Calculated properties

1. monoclinic CuCdAlTe3 (space group Cm), V_Cd, in the growth that favours it most: r²SCAN+rVV10 with HSE06 band edges ΔE_f(q = 0) with the Fermi energy at the VBM 1.01 eV, ΔE_f(q = -1) with the Fermi energy at the VBM 1.11 eV, ΔE_f(q = -2) with the Fermi energy at the VBM 1.67 eV
2. AlAsO4 (space group P3121), Si on Al's site, in the growth that favours it most: r²SCAN with HSE06 band edges ΔE_f(q = +1) with the Fermi energy at the VBM -2.61 eV, ΔE_f(q = -1) with the Fermi energy at the VBM 7.54 eV
3. hexagonal scandium oxysulphide (Sc2O2S) (space group P6_3/mmc), F_O, in the growth that favours it most: r²SCAN with HSE06 band edges (remark: further charges may be stable) ΔE_f(q = +1) with the Fermi energy at the VBM -1.99 eV
4. tetragonal SrGaAlS4 (space group P4/nbm), Ho_Sr, in the growth that favours it most: r²SCAN with HSE06 band edges (remark: further charges may be stable) ΔE_f(q = +1) with the Fermi energy at the VBM -1.45 eV, ΔE_f(q = -1) with the Fermi energy at the VBM 5.62 eV
5. celestine (SrSO4) (space group Pnma), Li on Sr's site, in the growth that favours it most: r²SCAN with HSE06 band edges (remark: further charges may be stable) ΔE_f(q = 0) with the Fermi energy at the VBM 1.60 eV, ΔE_f(q = -1) with the Fermi energy at the VBM 3.26 eV
6. RuGa3 (space group P42/mnm), Ru vacancy, in the growth that favours it most: r²SCAN with HSE06 band edges (remark: further charges may be stable) ΔE_f(q = +2) with the Fermi energy at the VBM 1.96 eV, ΔE_f(q = +1) with the Fermi energy at the VBM 1.89 eV, ΔE_f(q = 0) with the Fermi energy at the VBM 1.88 eV, ΔE_f(q = -2) with the Fermi energy at the VBM 2.71 eV
7. orthorhombic Ag2SnTeSe2 (space group Cmc2_1), Sb_Sn, in the growth that favours it most: r²SCAN+rVV10 with HSE06 band edges ΔE_f(q = +1) with the Fermi energy at the VBM 0.28 eV, ΔE_f(q = 0) with the Fermi energy at the VBM 0.61 eV, ΔE_f(q = -1) with the Fermi energy at the VBM 1.06 eV
8. orthorhombic FeAs4 (space group C222_1), O_As, site 8c at 0.22 0.48 0.7, in the growth that favours it most: r²SCAN with HSE06 band edges ΔE_f(q = -1) with the Fermi energy at the VBM 2.92 eV